Calculations on a free-standing 0.43 nm diameter [0001] nanowire of Cu2Al3 (space group P-3m1) (5 atoms per repeat, as Al3Cu2) with r2SCAN yield a fraction of bulk bonds broken in the ideal cut (bond cutoff 3 Å) of 57 % and a share of atoms with fewer nearest neighbours than in the bulk (ideal cut) of 100 %. Calculations on a suspended 1.35 nm diameter [110]-oriented nanowire of CoSi (space group P2_13) (84 atoms per repeat, as Co42Si42) with r2SCAN yield a fraction of bulk bonds broken in the ideal cut (bond cutoff 2.75 Å) of 18 % and a share of atoms with fewer nearest neighbours than in the bulk (ideal cut) of 57 %. Calculations on a suspended 0.97 nm diameter [0001]-oriented nanowire of Al3Pt2 (space group P-3m1) (24 atoms per repeat, as Al14Pt10) with r2SCAN yield a fraction of bulk bonds broken in the ideal cut (bond cutoff 3.09 Å) of 25 % and a share of atoms with fewer nearest neighbours than in the bulk (ideal cut) of 75 %. Calculations on a free-standing 1.15 nm diameter [2-1-10] nanowire of Ni2Al3 (space group P-3m1) (31 atoms per repeat, as Al19Ni12) with r2SCAN yield a fraction of bulk bonds broken in the ideal cut (bond cutoff 2.91 Å) of 21 % and a share of atoms with fewer nearest neighbours than in the bulk (ideal cut) of 65 %.